DFT results

Task: estimate the DFT (PBEsol) result for strontium hydride fluoride (SrHF) (F-43m).
Answer: min. optical phonon freq. at Γ (imag. as negative) 221.7 cm^-1 and one-third of the trace of the high-frequency dielectric tensor 2.827

Q: What does DFT (PBE) give for RhRu3 (Pm-3m)?
A: The min. optical phonon freq. at Γ (imag. as negative) is 118.7 cm^-1.

Task: estimate the r²SCAN+D3(BJ) result for cubic La2O3 (Ia-3).
Answer: min. optical phonon freq. at Γ (imag. as negative) 74.68 cm^-1

Task: estimate the revPBE result for TiW (Cmmm).
Answer: min. optical phonon freq. at Γ (imag. as negative) 148.9 cm^-1